Computed values

formula  space group  case  functional  result
monoclinic tantalum vanadium oxide (TaVO₅)  P2/m, no. 10  -  HSEsol  calculated Eg^dir 2.344 eV
tetragonal ordered W₀.₇₅Mo₀.₂₅O₃  P4/mmm, no. 123  -3% uniaxial strain along [001]  SevenNet-l3i5 (machine-learned potential)  mean atomic volume 14.0 Å³ per atom